Calculated properties

Q: What does DD-RSH-CAM give for Bi on As's site in zinc-blende AlAs (space group F-43m) (remark: not converged with the cell's size)?
A: The zero-phonon line (ZPL) for electron capture at q = +1 is 2.04 eV, the lattice reorganization energy λ (e⁻ capture, initial q = +1) is 0.22 eV, the average vibrational quantum for electron capture by a centre of charge +1 is 40 meV, the lower bound on the HR factor for electron capture at charge +1 is 5.5, the classical barrier for nonradiative electron capture in the +1 charge state is 3.83 eV and the photoluminescence peak energy for radiative recombination of a conduction-band electron with the defect in charge state +1 is 1.82 eV.